Simulation summary

According to DFT-LDA, stannite-type Cu2CdGeTe4 (-1.2% (001) biaxial strain) has an energy relative to the unstrained cell of 1.683 meV/atom and a mean in-plane stress, positive in tension of -0.815 GPa. According to MACE-MPA-0 (machine-learned potential), SiGe5N8 (Pm) ([001]–[010] shear strain: +5.4%) has an energy relative to the unstrained cell of 7.513 meV/atom and a shear stress of 3.579 GPa. At the DFT (PBEsol) level, La3Cu3Bi4 (I-43d) (-1% axial strain in the [110] direction) shows an energy relative to the unstrained cell of 0.966 meV/atom and a uniaxial stress, positive in tension of -1.229 GPa. At the HSEsol level, CdHg4Se3STe (C2221) (-2% biaxial strain in the (010) plane) shows an energy relative to the unstrained cell of 3.332 meV/atom and a mean in-plane stress, positive in tension of -0.942 GPa. At the DFT (PBEsol) level, BaSrHfS4 (Cmmm) (-0.5% biaxial strain in the (001) plane) shows an energy relative to the unstrained cell of 0.437 meV/atom and a mean in-plane stress, positive in tension of -0.546 GPa. According to DFT (PBEsol), Ba2HfSTe2Se (Immm) (+1.6% biaxial strain in the (010) plane, other dimensions held) has an energy relative to the unstrained cell of 5.237 meV/atom and a mean in-plane stress, positive in tension of 1.752 GPa. According to PET-OMAD-S (machine-learned potential), Pb5SO8 (P21/c) (+2% (001) biaxial strain) has an energy relative to the unstrained cell of 2.053 meV/atom and a mean in-plane stress, positive in tension of 0.829 GPa. According to DFT (PBEsol), CsCuF6 (R-3) (+1% (10-10) biaxial strain) has an energy relative to the unstrained cell of -0.219 meV/atom and a mean in-plane stress, positive in tension of 0.307 GPa. At the hybrid DFT (HSE06) level, SrCaPd2Al4Si2 (C2) (-1.2% (100) biaxial strain) (remark: doubtful) shows an energy relative to the unstrained cell of 2.824 meV/atom. According to PET-OMat-S+D3(BJ) (machine-learned potential), Na5NpO6 (C2/m) (+0.75% biaxial strain in the (100) plane) has an energy relative to the unstrained cell of 0.551 meV/atom and a mean in-plane stress, positive in tension of 0.917 GPa. At the rigid-ion Morse (force field) level, Ba3Sr5Ti8O24 (P4/mmm) ((110) plane strained biaxially by +3%, remaining dimensions unchanged) shows an energy relative to the unstrained cell of 25.75 meV/atom and a mean in-plane stress, positive in tension of 10.35 GPa. According to DFT (PBEsol), Pd4Ag (R-3m) (+1% axial strain in the [11-20] direction) has an energy relative to the unstrained cell of 0.812 meV/atom and a uniaxial stress, positive in tension of 1.468 GPa. At the DFT (PBEsol) level, simple cubic silicon ((001) plane strained biaxially by +2.25%, remaining dimensions unchanged) (remark: doubtful: the k-mesh, or the interpolation on it, may be too coarse) shows an energy relative to the unstrained cell of 15.20 meV/atom and a mean in-plane stress, positive in tension of 5.823 GPa. At the DFT (r2SCAN) level, Fe2PtAl3 (P4/mmm) (+1% axial strain in the [100] direction) (remark: doubtful: the k-mesh, or the interpolation on it, may be too coarse) shows an energy relative to the unstrained cell of -0.242 meV/atom and a uniaxial stress, positive in tension of -0.236 GPa. According to r2SCAN+D3(BJ), HfS2Br2 (C2/m) (+4.5% (001) biaxial strain) (remark: doubtful: two programs disagree under rev-vdW-DF2) has an energy relative to the unstrained cell of 28.67 meV/atom. According to PET-MAD-S 1.6 (machine-learned potential), orthorhombic Ti3Sn (-3% (001) biaxial strain) has an energy relative to the unstrained cell of 23.82 meV/atom and a mean in-plane stress, positive in tension of -7.567 GPa. At the MACE-MPA-0 (machine-learned potential) level, Ba3SrNb2O9 (P-3m1) (-1.2% axial strain in the [11-20] direction) shows an energy relative to the unstrained cell of 1.010 meV/atom and a uniaxial stress, positive in tension of -1.652 GPa. According to MACE-MPA-0 (machine-learned potential), BaCuSO (Pmmm) (-1.5% axial strain in the [001] direction) has an energy relative to the unstrained cell of 0.869 meV/atom and a uniaxial stress, positive in tension of -0.900 GPa. At the PET-OMat-S+D3(BJ) (machine-learned potential) level, YAlCl6 (C2) (-1% (001) biaxial strain) shows an energy relative to the unstrained cell of 1.017 meV/atom and a mean in-plane stress, positive in tension of -0.640 GPa. According to MACE-MPA-0 (machine-learned potential), Sr2SiCN4 (C2/m) (-0.8% biaxial strain in the (001) plane) has an energy relative to the unstrained cell of 0.433 meV/atom and a mean in-plane stress, positive in tension of -0.438 GPa. According to PET-OMAD-S (machine-learned potential), Nb3Au2 (I4/mmm) (+1.5% uniaxial strain along [001]) has an energy relative to the unstrained cell of 2.144 meV/atom and a uniaxial stress, positive in tension of 2.604 GPa. According to DFT (PBEsol), Sr2Pd4As3Pb (P-4m2) (-1.5% (110) biaxial strain) (remark: doubtful) has an energy relative to the unstrained cell of 3.378 meV/atom. According to PET-OMAD-S (machine-learned potential), a two-dimensional (2D) nanosheet of SnS2 (tin disulfide) (under an in-plane biaxial strain of -2.4%) has an energy relative to the unstrained cell of 12.83 meV/atom and a mean in-plane stress, positive in tension of -2.364 N/m. According to SevenNet-0 (machine-learned potential), Cu4ZnCdAl2Te8 (Amm2) (-1% (001) biaxial strain) has an energy relative to the unstrained cell of 0.599 meV/atom and a mean in-plane stress, positive in tension of -0.340 GPa.